Simulation summary

compound	functional	shortest Sb-C distance, centre to ligand [Å]	longest Sb–C coordination distance at the Sb center [Å]	IAO charge on the central Sb [e]	atoms-in-molecules (AIM) charge of the central Sb atom [e]
gaseous SbMe2Ph	PBE0-D3(BJ)	2.150	2.155	0.74	1.10